First-principles data

Hf on Al's site near the interface of amorphous HfO2 on amorphous Al2O3, 0.4 Å into the amorphous Al2O3 from interface 1, at a site bonded to 5 O / TASK (remark: one site in one model; not converged with the cell's size; the same calculation in HSE06 missed its lab check) / (+1/0) charge transition level above the a-HfO₂ VBM: 4.04 eV / (0/-1) charge transition level above the a-HfO₂ VBM: 4.26 eV